{"compound": "MgAgIn", "space_group": "P-6m2", "method": "r²SCAN", "states at the Fermi level [per eV per atom]": 0.28}
{"compound": "Y2RhPd", "space_group": "Pmc21", "method": "r²SCAN", "states at the Fermi level [per eV per atom]": 0.58}
{"compound": "SrCaAl", "space_group": "Cmcm", "method": "r²SCAN", "states at the Fermi level [per eV per atom]": 0.69}
{"compound": "Pd5AlTe", "space_group": "P4/mmm", "method": "r²SCAN", "states at the Fermi level [per eV per atom]": 0.46}
{"compound": "Ca4InSi3", "space_group": "Pmm2", "method": "r²SCAN", "states at the Fermi level [per eV per atom]": 0.18}
{"compound": "Y2Mg2Cu3", "space_group": "C2/m", "method": "r²SCAN", "states at the Fermi level [per eV per atom]": 0.50}
{"compound": "CaLa2Au", "space_group": "Cmcm", "method": "r²SCAN", "states at the Fermi level [per eV per atom]": 0.94}
{"compound": "BaSr2In9", "space_group": "R-3m", "method": "r²SCAN", "states at the Fermi level [per eV per atom]": 0.50}